Computed values

Compound; Space group; Theory; Result
monoclinic Sr2NpPuN4; P2/m; r2SCAN; "modulus of the Np atomic spin moment with SO coupling 2.45 μ_B; modulus of the Pu atomic spin moment with SO coupling 3.66 μ_B; modulus of the N atomic spin moment with SO coupling 0.13 μ_B; net spin moment with SOC 6.71 μB per formula unit"
trigonal CsUNb2O8; P-3m1; r²SCAN+U; "modulus of the U atomic spin moment with SO coupling 0.83 μ_B; net spin moment with SOC 0.94 μB per formula unit"